Simulation summary

Compound & System & Method & Remark & Zn 2p3/2 core ionization energy (relative to the vacuum level of the surface with no adsorbate, calibrated using one experimental peak) [eV] \\
\hline
hydroxylated wurtzite ZnO(0001) (5.6 bridging OH/nm²) & surface Zn atom (bonded to 3 O, and to I of the adsorbate; 1.4 Å below the adsorbate-free surface's top heavy atom) beside the adsorbed product of the step O-H* + SnI4 → O-SnI3* + HI, adsorbate coverage of 0.92 per nm² & PBEsol ΔSCF on r2SCAN+rVV10 geometries & its lab check passed, but had no case like this; the slab has an unscreened polarization field; the slab's own field lowers the top's lines by roughly 0.2 eV against the substrate's; its calibration, in a metal, may not carry over; the product may have lower forms & 1024.31 \\